Simulation summary

- bixbyite In2O3 [Ia-3], Al on In's site next to Zn on In's site, charge 0, spin 1/2, on the In site with 6 O at a mean 2.18 Å and the In site with 6 O at a mean 2.19 Å, about C1 symmetry, nucleus: In with 6 O at 2.13 to 2.35 Å, 2.35 Å from the atom with the most spin: DD-PBE0 on HSE06 geometries (remark: a lower, rearranged state exists; the isotropic part lacks core polarization) Fermi contact hyperfine parameter a of ¹¹⁵In -38.9 MHz, ¹¹⁵In anisotropic HF coupling A$_{aniso}$ (A∥ = A$_{iso}$ + 2A_aniso) -2.12 MHz